First-principles data

r²SCAN+rVV10 gives an isolated Br atom on free-standing pristine single-layer 1H-WS2 (remark: r2SCAN+rVV10 missed the one such barrier measured; bonds of the sheet break open; new bonds form within the sheet; the atom probably desorbs more easily than it passes) an Ea for sheet penetration from the landing site of 9.84 eV.

RPBE on r²SCAN+rVV10 geometries gives one Zn atom on a free-standing 1H-MoSe2 sheet with an O impurity on one Se site of the upper surface (remark: not checked against measurements) an Ea for penetration of the sheet from above, from the landing site of 4.07 eV and a ΔE‡ for upward passage through the sheet, relative to the landing site on the lower face of 4.14 eV.

RPBE on r²SCAN+rVV10 geometries predicts that lone iron adatom on suspended monolayer 1H-MoSe2 with one Mo and three of its coordinating Se atoms missing, cut from the upper surface (remark: not checked against measurements; leaving the opening costs more) has an Ea for penetration of the sheet from above, from the landing site of 0.23 eV and a ΔE‡ for upward passage through the sheet, relative to the landing site on the lower face of 0.22 eV.

RPBE on r²SCAN+rVV10 geometries predicts that one Pb atom on free-standing monolayer 1H-MoS2 with O in place of both S atoms of one column (remark: not checked against measurements; assumes that the spin changes freely) has a barrier to cross the sheet from its landing position of 7.36 eV.

r²SCAN+rVV10 predicts that one F atom on isolated single-layer graphene with a 6-atom vacancy of one ring (remark: r2SCAN+rVV10 missed the one such barrier measured; the atom falls into the opening, which then holds it; leaving the opening costs more) has an Ea for sheet penetration from the landing site of 0.00 eV.

r²SCAN+rVV10 gives one rhenium atom on free-standing monolayer 1H-WSe2 with a vacancy of one tungsten and all its six selenium neighbours (remark: not checked against measurements; the empty opening is metastable; the atom falls into the opening, which then holds it; leaving the opening costs more) a barrier to cross the sheet from its landing position of 0.00 eV.

r²SCAN+rVV10 predicts that one H atom on defective freestanding ML h-BN (single V_B) (remark: r2SCAN+rVV10 missed the one such barrier measured; the top is no saddle, but the path's highest minimum; only between two bound sites, not for getting free; leaving the opening costs more) has an Ea for sheet penetration from the landing site of 0.00 eV.

RPBE on r²SCAN+rVV10 geometries predicts that isolated Sc atom on defective free-standing ML InSe (one V_Se, upper face) (remark: not checked against measurements) has an Ea for penetration of the sheet from above, from the landing site of 0.81 eV and a ΔE‡ for upward passage through the sheet, relative to the landing site on the lower face of 0.85 eV.

r²SCAN+rVV10 gives one Ta atom on free-standing pristine monolayer h-BN, at 4% biaxial tension (remark: not checked against measurements; assumes that the spin changes freely) a barrier to cross the sheet from its landing position of 2.94 eV.

RPBE-D3(0) on r²SCAN+rVV10 geometries predicts that an isolated B atom on free-standing pristine single-layer 1H-WS2 (remark: r2SCAN+rVV10 missed the one such barrier measured; bonds of the sheet break open; only between two bound sites, not for getting free; partly strain, at r2SCAN+rVV10's lattice constant) has an Ea for sheet penetration from the landing site of 0.56 eV.

r²SCAN+rVV10 predicts that one rhenium atom on an unsupported 1T-phase HfS2 monolayer with one sulfur vacancy on the upper side (remark: not checked against measurements) has an Ea for penetration of the sheet from above, from the landing site of 1.65 eV and a ΔE‡ for upward passage through the sheet, relative to the landing site on the lower face of 2.09 eV.

RPBE-D3(0) on r²SCAN+rVV10 geometries gives a pristine free-standing h-BN monolayer with one C atom on its surface (remark: r2SCAN+rVV10 missed the one such barrier measured; bonds of the sheet break open; a trap on the path costs more to leave; the atom probably desorbs more easily than it passes; assumes that the spin changes freely; partly strain, at r2SCAN+rVV10's lattice constant) an Ea for sheet penetration from the landing site of 1.54 eV.